{"formula": "In2TeSe4", "sg": "I4/m", "xc": "hybrid DFT (HSE06)", "calculated band gap [eV]": 2.05}
{"formula": "Pt15Sc16RuO56", "sg": "R-3m", "xc": "DFT (r2SCAN)", "calculated band gap [eV]": 1.22}